According to r2SCAN and r2SCAN+rVV10, SnSe2 (space group I-42d) (remark: signs depend on the cell's orientation) has a r41 Pockels coefficient of -11.5 pm/V and a r63 Pockels coefficient of -8.28 pm/V.

According to r²SCAN, La3MgIn2 (space group P-3m1) has an a-axis resistivity at 300 K of 140 μΩ·cm and a resistivity ρ<sub>c</sub> at T = 300 K of 140 μΩ·cm.

At the r2SCAN+rVV10 level, AsBa<sub>2</sub>BiCa<sub>2</sub>O (space group I4mm, No. 107) (at 300 K) shows a force from third-order IFCs as % of that from second-order IFCs at classical thermal displacements of 16, a % of heat-carrying phonon scattering from 4ph processes of 9 and a 100 × κ<sub>C</sub>/(κ<sub>P</sub> + κ<sub>C</sub>) of 4.

At the r²SCAN level, BaMgO<sub>6</sub>SrTe (space group F-43m, No. 216) shows a slope of the CB edge energy vs. temperature at T = 300 K in a fixed cell of -0.40 meV/K, a fixed-lattice zero-point renormalisation of the conduction band edge of -216 meV and a phonon-induced CBM shift at T = 300 K in a fixed cell of -282 meV.

According to r2SCAN+rVV10 and r2SCAN, CuInMgTe<sub>3</sub> (space group Cm, No. 8) (remark: signs depend on the cell's orientation) has a piezo coefficient d31 of 0.6 pC/N, a piezo coefficient d32 of 0.8 pC/N, a piezo coefficient d33 of -1.4 pC/N and a piezo coefficient d35 of -1.2 pC/N.

At the r²SCAN level, B<sub>2</sub>CaO<sub>6</sub>Sc (space group R-3, No. 148) shows an rms vibrational amplitude of calcium along a single axis at T = 0 K of 0.052 Å, an rms vibrational amplitude of scandium along a single axis at T = 0 K of 0.049 Å, an rms vibrational amplitude of boron along a single axis at T = 0 K of 0.057 Å and an rms vibrational amplitude of oxygen along a single axis at T = 0 K of 0.062 Å.

At the r²SCAN level, CuSScSe<sub>2</sub>Sr (space group Cmcm, No. 63) (at 300 K) shows a cutoff frequency for 50% of the phonon heat transport of 56 cm⁻¹ and a cutoff frequency for 90% of the phonon heat transport of 156 cm⁻¹.

At the r²SCAN level, HfZrC2 (space group R-3m) shows a N(E<sub>F</sub>) with SOC of 0.13 per eV per atom and an E<sub>coh</sub> with spin-orbit coupling of 7.75 eV/atom.

At the r²SCAN level, O<sub>20</sub>Sn<sub>7</sub>Ti<sub>3</sub> (space group Cmmm, No. 65) (at 300 K) shows a Λ<sub>median</sub> of heat-carrying phonons of 58 nm, a v<sub>median</sub> of heat-carrying phonons of 3.6 km/s and a median relaxation time of heat-carrying phonons of 12 ps.

At the r2SCAN+U level, FeMgO<sub>4</sub>Si olivine (at 600 K) shows a Λ<sub>median</sub> of heat-carrying phonons of 13 nm, a v<sub>median</sub> of heat-carrying phonons of 3.8 km/s and a median relaxation time of heat-carrying phonons of 3.0 ps.

According to r²SCAN, ZrCuSiAs-type AsLaMnO has a relative change in cell parameter a (%) for a relative volume change of 1% of 0.25 and a percentage change in lattice constant c for a volume change of 1% of 0.50.

According to PBEsol+U, MnCr2O4 (space group Fd-3m) has an ε<sub>∞</sub> of 5.19, an ε<sub>ion</sub> of 5.07, an index of refraction (n) of 2.28, a n<sub>max</sub> − n<sub>min</sub> of 0.000, an optical reflectivity at photon energies below E<sub>g</sub> of 0.152 and an electronic polarizability α<sub>e</sub> of 10.5 Å³ per formula unit.

At the r2SCAN and r2SCAN+rVV10 level, Ge(SO<sub>4</sub>)<sub>2</sub> (germanium(IV) sulfate) (space group C2/c, No. 15) shows a maximum polar LO phonon wavenumber of 1424 cm⁻¹.

According to HSE06, NiSeO4·H2O (space group C2/c) has an ε<sub>∞</sub> of 2.96, an index of refraction (n) of 1.72, a n<sub>max</sub> − n<sub>min</sub> of 0.102, an optical reflectivity at photon energies below E<sub>g</sub> of 0.070 and an electronic polarizability α<sub>e</sub> of 8.79 Å³ per formula unit.

At the HSE06 + spin-orbit coupling level, free holes in BiLa<sub>3</sub>O<sub>3</sub> (space group C2/m, No. 12) shows a peak thermoelectric power factor per relaxation time at 300 K for a thermopower magnitude of 100 μV/K or more of 14 ×10¹⁰ W/(m K² s).

According to r²SCAN, GeNdSc (space group I4/mmm, No. 139) has a root mean square atomic displacement (Nd, ∥ c, 298 K) of 0.077 Å, a √⟨u_⊥c²⟩ of Nd at 298 K of 0.085 Å, a root mean square atomic displacement (Sc, ∥ c, 298 K) of 0.102 Å, a √⟨u_⊥c²⟩ of Sc at 298 K of 0.089 Å, a root mean square atomic displacement (Ge, ∥ c, 298 K) of 0.082 Å and a √⟨u_⊥c²⟩ of Ge at 298 K of 0.084 Å.

According to r2SCAN+U, CdO<sub>3</sub>V (space group Pnma, No. 62) has a F<sub>vib</sub>(50 K) of 65 meV per atom, a F<sub>vib</sub>(100 K) of 63 meV per atom, a F<sub>vib</sub>(200 K) of 53 meV per atom, a F<sub>vib</sub>(298 K) of 34 meV per atom, a F<sub>vib</sub>(600 K) of -58 meV per atom and a F<sub>vib</sub>(1000 K) of -235 meV per atom.

At the r²SCAN level, monoclinic As1 Na1 O5 Ti1 (space group P2_1/c, #14) (at T = 300 K) shows a Λ<sub>median</sub> of heat-carrying phonons of 13 nm, a v<sub>median</sub> of heat-carrying phonons of 3.2 km/s and a median relaxation time of heat-carrying phonons of 3.3 ps.

At the r2SCAN+rVV10 level, Ag<sub>2</sub>Cs<sub>2</sub>S<sub>4</sub>Ti (space group P4<sub>2</sub>/mcm, No. 132) (at 300 K) shows a Λ<sub>median</sub> of heat-carrying phonons of 19 nm, a v<sub>median</sub> of heat-carrying phonons of 1.6 km/s and a median relaxation time of heat-carrying phonons of 13 ps.

According to r²SCAN, SrBi2Nb2O9 (space group Cmc21) has a dν/dP of the highest-wavenumber mode of 6.3 cm-1/GPa, a Gruneisen parameter of the highest phonon mode of 0.51 and a bulk modulus B of 71 GPa.

According to r2SCAN+rVV10, SeSr<sub>6</sub>Te<sub>5</sub> (space group C2/m, No. 12) (at 300 K) has a cutoff frequency for 50% of the phonon heat transport of 50 cm⁻¹ and a cutoff frequency for 90% of the phonon heat transport of 91 cm⁻¹.

According to r²SCAN, Ag<sub>4</sub>CdGe<sub>2</sub>S<sub>7</sub> (space group Cc, No. 9) has a F<sub>vib</sub>(50 K) of 32 meV per atom, a F<sub>vib</sub>(100 K) of 25 meV per atom, a F<sub>vib</sub>(200 K) of 2 meV per atom, a F<sub>vib</sub>(298 K) of -32 meV per atom, a F<sub>vib</sub>(600 K) of -178 meV per atom and a F<sub>vib</sub>(1000 K) of -431 meV per atom.

At the r²SCAN level, O<sub>8</sub>Te<sub>3</sub>Zn<sub>2</sub> (space group C2/c, No. 15) (at 300 K) shows a force from third-order IFCs as % of that from second-order IFCs at classical thermal displacements of 15, a % of heat-carrying phonon scattering from 4ph processes of 15 and a 100 × κ<sub>C</sub>/(κ<sub>P</sub> + κ<sub>C</sub>) of 24.

According to HSE06 + spin-orbit coupling, AgGa2AsSe2 (space group I-4m2) has a S (undoped, τ ∝ 1/DOS, 600 K) of -713 uV/K and a S (undoped, τ ∝ 1/DOS, 900 K) of -468 uV/K.

At the r2SCAN+rVV10 level, Ba<sub>6</sub>PdS<sub>5</sub> (space group C2/m, No. 12) shows a r.m.s. amplitude of vibration of barium parallel to the a axis at 298 K of 0.104 Å, a Ba rms displacement from equilibrium along b, ⟨u_b²⟩^(1/2), at 298 K of 0.104 Å, a root mean square atomic displacement (Ba, ∥ c, 298 K) of 0.104 Å, a r.m.s. amplitude of vibration of palladium parallel to the a axis at 298 K of 0.134 Å, a Pd rms displacement from equilibrium along b, ⟨u_b²⟩^(1/2), at 298 K of 0.133 Å and a root mean square atomic displacement (Pd, ∥ c, 298 K) of 0.134 Å.

At the r2SCAN + spin-orbit coupling level, holes in Ge4TeSe3 (space group Pmn21) (remark: The undoped crystal's own electrons and holes change the coefficient by 10 μV/K or more up to 10¹⁸ per cm³ at 600 K and up to 10¹⁹ at 900 K, and the second set's often at heavier doping and lower temperature too. Those values hang on the gap, and on giving electrons and holes the same relaxation time. r2SCAN usually makes a gap too narrow. HSE06 gives these bands a gap of 0.81 eV) shows a maximum S²σ/τ at 300 K of 23 ×10¹⁰ W/(m K² s), a maximum S²σ/τ at 600 K of 66 ×10¹⁰ W/(m K² s) and a maximum S²σ/τ at 900 K of 100 ×10¹⁰ W/(m K² s).

According to r²SCAN, Y2Ga2Te (space group R-3m) has a median phonon energy weighted by contribution to the resistivity at 77 K of 16 meV.

According to r2SCAN + spin-orbit coupling, holes in CaMg3O4 (space group Pmmm) has an absolute Seebeck coefficient S(T = 900 K) at doping level N = 1e+18 cm⁻³ of 822 uV/K, an absolute Seebeck coefficient S(T = 900 K) at doping level N = 1e+19 cm⁻³ of 624 uV/K, an absolute Seebeck coefficient S(T = 900 K) at doping level N = 1e+20 cm⁻³ of 427 uV/K and an absolute Seebeck coefficient S(T = 900 K) at doping level N = 1e+21 cm⁻³ of 241 uV/K.

At the r²SCAN level, BMg<sub>2</sub>O<sub>5</sub>Sc (space group Pbam, No. 55) shows an α<sub>e</sub> of 4.28, an electron polaron binding energy of 388 meV, a Frohlich coupling strength for holes of 5.50 and an averaged LO-phonon energy E<sub>LO</sub> of 84 meV.

According to r²SCAN, GeO<sub>2</sub> (germanium(IV) oxide) (space group Ima2, No. 46) has a maximum clamped-film piezoelectric constant e<sub>31</sub>,f of 0.46 C/m2 and a highest figure of merit for piezoelectric energy harvesting of 5.3 GPa.

At the r2SCAN+rVV10 level, Cs<sub>3</sub>I<sub>4</sub>Re<sub>3</sub>S<sub>4</sub> (space group Fm-3m, No. 225) (at 300 K) shows a cutoff frequency for 50% of the phonon heat transport of 16 cm⁻¹ and a cutoff frequency for 90% of the phonon heat transport of 47 cm⁻¹.

According to r²SCAN, CaNb<sub>2</sub>O<sub>6</sub> (calcium metaniobate) (space group Pbcn, No. 60) (at 600 K) has a cutoff frequency for 50% of the phonon heat transport of 70 cm⁻¹ and a cutoff frequency for 90% of the phonon heat transport of 304 cm⁻¹.